{"formula": "RuInO4", "case": "(001) surface slab, thickness: approx. 8 Å, indexing: ordered cell", "xc": "HSE06 hybrid DFT", "remark": "not the ground state; doubtful", "ionization potential [eV]": 6.78}
{"formula": "AuInTe2", "sg": "P2_1", "xc": "DFT (PBEsol)", "E_form [eV atom⁻¹]": -0.13}
{"formula": "Sn2Bi3InSe8", "sg": "C2/m", "xc": "DFT (PBEsol)", "bulk modulus K [GPa]": 36}
{"formula": "TlF3", "sg": "Pnma", "case": "(0 1 0) facet, 10.6 Å thick film", "xc": "DFT (PBEsol)", "EA [eV]": 7.76}